Compound; Symmetry; Method; E_f [eV per atom]; observed
Pt2ScZn; No. 225; DFT-PBE; -0.92; -
TiAl2; Cmmm; DFT-r2SCAN; -0.47; -
Be5N6W2; No. 156; DFT-PBE; -0.86; -
Al8Mn4Sc; No. 139; DFT-r2SCAN; -0.27; -
Cs2IO6; No. 65; DFT-r2SCAN; -0.77; -
Hg2SnF6; P-1; DFT-r2SCAN; -2.13; -
As4Fe3NiSr2; No. 2; DFT-r2SCAN; -0.66; -
La3SbSe3; No. 17; HSEsol; -2.09; -
AsFeMn4Sb4; No. 15; DFT-r2SCAN; -0.18; -
As2K5N9O4; No. 1; r²SCAN+rVV10; -0.77; -
MgMnSe2; No. 51; DFT-r2SCAN; -1.18; -
Tl4V2O7; P-3m1; DFT-r2SCAN; -1.88; -
BaNO3Re; No. 14; DFT-HSE06; -1.82; -
FLi4N; No. 88; DFT-HSE06; -1.25; -
KBF4; Pnma; DFT-r2SCAN; -3.23; formation enthalpy -1887 kJ/mol (single crystal, 298 K, reaction calorimetry)
SrAgP; P63/mmc; DFT-HSE06; -0.82; -
AsCa2NSr; No. 62; DFT-r2SCAN; -1.21; -
HfLi2S3; No. 11; rev-vdW-DF2; -1.59; -
KNiO2; No. 19; r²SCAN+U; -1.20; -
inverse Heusler AlCoFe2; -; DFT-r2SCAN; -0.22; -
Cl3O3S2; No. 2; r²SCAN+D4; -0.67; -
Tl5Mo6Te9; Pm; DFT-r2SCAN; -0.28; -
Sb; Cccm; r²SCAN+rVV10; 0.04; Sb (amorphous, IV explosive): formation enthalpy 2.54 kcal/mol, or 0.11 eV/atom (298 K)
OZr6; No. 12; DFT-r2SCAN; -0.80; -